First-principles data

Rh(acac)3 adsorbed on the Rh(211) surface, acac: acetylacetonate
functional: rev-vdW-DF2
minimum adsorbate–surface C–Rh distance: 2.15 Å
minimum adsorbate–surface O–Rh distance: 2.08 Å
longest intra-adsorbate C-C bond length: 1.51 Å
longest Rh–O bond in the adsorbed species: 2.03 Å
longest C–O bond in the adsorbed species: 1.38 Å